formula & symmetry & method & near-Fermi-level density of states (DOS, window half-width ≈ 0.4 eV) [states/eV per atom] \\
\hline
TaWSe$_4$ & P$\bar{3}$m1 & DFT-PBE & 0.342 \\